RPBE on r2SCAN geometries run on platinum in Fm3̄m, Pt-site Cd at the energy barrier top for 1/6[112̄] shear on (111) (remark: not checked against measurements) finished: E_seg at the site nearest the fault plane, negative for binding = -0.108 eV